DFT results

Calculations on gaseous Co(CO)2(NO)(NMe3)⁺ (doublet, cation of: dicarbonyl(nitrosyl)(trimethylamine)cobalt) with ωB97X-D3(BJ) yield a charge on the Co atom from Hirshfeld population analysis (HPA) of 0.18 e, a least positive Hirshfeld partial charge among the CO ligands of 0.15 e, a highest q_Hirshfeld among the carbonyl ligands of 0.16 e, a Hirshfeld charge on the nitrosyl ligand of 0.12 e, a Hirshfeld q(NMe3) of 0.38 e and a Hirshfeld ρs(Co) of 1.75.
With ωB97X-D3(BJ), we obtain for gaseous Co(CO)2(NO)(thf) (name: dicarbonyl(nitrosyl)(tetrahydrofuran)cobalt) a charge on the Co atom from Hirshfeld population analysis (HPA) of 0.03 e, a net Hirshfeld charge of each carbonyl (CO) ligand of -0.02 e, a Hirshfeld charge on the nitrosyl ligand of -0.21 e and a HPA charge on the THF ligand of 0.21 e.
With ωB97X-D3(BJ), we obtain for gaseous CoCp(py) (name: (cyclopentadienyl)(pyridine)cobalt) a charge on the Co atom from Hirshfeld population analysis (HPA) of 0.06 e, a sum of Hirshfeld atomic charges over the C5H5 ligand of -0.30 e, a summed Hirshfeld atomic charges of the pyridine ligand of 0.24 e, a Hirshfeld ρs(Co) of 1.85, a Hirshfeld spin population ρs(Cp) of 0.10 and a Hirshfeld-partitioned spin population on coordinated pyridine of 0.04.